We ran HSE06+D3 on Al2Mg2S3Te2 (No. 164) (ε_biax = -2.4% in the (0001) plane, all other strains zero) and found that its lowest optical-branch frequency at the BZ center (negative for an imaginary mode) is 31.07 1/cm. When CuIrLa2C (No. 123) is calculated with SevenNet-0 (machine-learned potential), the lowest optical-branch frequency at the BZ center (negative for an imaginary mode) is -31.94 1/cm.